Simulation summary

[DFT-LDA] BiSb5Se3Te6 [Cm, monoclinic], nanosheet, N = 2 layers: electron effective mass = 0.09 m_e